First-principles data

With PBEsol on HSE06 geometries, we obtain for the Al–B complex ($\mathrm{Al_{Si}}$–$\mathrm{B_{Si}}$) in 4H-silicon carbide (4H polytype, charge -1, spin 1/2, on the hexagonal site of Si and the quasi-cubic site of Si, about Cs symmetry, nucleus: C with 1 B at 1.60 Å, 2 Si at 1.86 to 1.87 Å and 1 Al at 2.02 Å, 3.19 Å from the atom with the most spin) an isotropic ¹³C hyperfine coupling a of 11.9 MHz, an axial ¹³C hyperfine coupling b (A∥ = a + 2b) of 6.75 MHz and a net spin on the atom (in its Voronoi cell) of 0.068 electrons. Calculations on the Ge–C complex ($\mathrm{Ge_{C}}$–$\mathrm{C_{i}}$) in carbon (Fd-3m) (charge +1, spin 1/2, about C1 symmetry, nucleus: C with 3 C at 1.30 to 1.44 Å, part of the defect and with the most spin) with HSE06 yield an isotropic ¹³C hyperfine coupling a of 109 MHz, an axial ¹³C hyperfine coupling b (A∥ = a + 2b) of 62.7 MHz, a net spin on the atom (in its Voronoi cell) of 0.523 electrons, a net s spin on the atom (in its PAW sphere) of 0.026 electrons and a net p spin on the atom (in its PAW sphere) of 0.334 electrons.